First-principles data

Crystal, Symmetry, Theory, Result
BaNi2Ir, R-3m, r2SCAN meta-GGA, shear modulus 34.3 GPa; Young's modulus 91.9 GPa; Poisson ratio 0.34; density 8.95 g/cm³; hydrostatic bulk modulus 86.9 GPa; universal anisotropy index 8.9
K3CeTb2S6, C2/m, r2SCAN+rVV10, electron density of states mass 1.1 m_e; effective density of conduction states at 300 K 2.7e+19 per cm³; distance to the next conduction band of its spin 0.17 eV; distance to the conduction bottom of the other spin 0.06 eV; hole density of states mass 20 m_e; effective density of valence states at 300 K 2.3e+21 per cm³
tetragonal ZnIrSc2, "P4/mmm, no. 123", r2SCAN meta-GGA, "electrons per atom (filled shells, Sc 3d) 2.0; band centre from the Fermi level (filled shells, Sc 3d) -2.19 eV; electrons per atom (filled shells, Ir 5d) 8.1; band centre from the Fermi level (filled shells, Ir 5d) -2.82 eV; electrons per atom (filled shells, Zn 3d) 9.9; band centre from the Fermi level (filled shells, Zn 3d) -7.39 eV"
Ni2In-type MnCoSi, P63/mmc, r2SCAN meta-GGA, quadrupole coupling size (Co) 66.9 MHz; highest NQR line (Co) 14.3 MHz; field gradient Vzz (Si) 5.32 ×10²¹ V/m²; field gradient's asymmetry (Si) 0.00